DFT results

Na in an interstitial position in iron aluminum silicide Fe<sub>3</sub>Al<sub>2</sub>Si<sub>3</sub> (P-1, triclinic) was studied in r2SCAN meta-GGA, where its M<sub>tot</sub>(host cell + one Na atom) − M<sub>tot</sub>(host cell) equals 1 Bohr magnetons.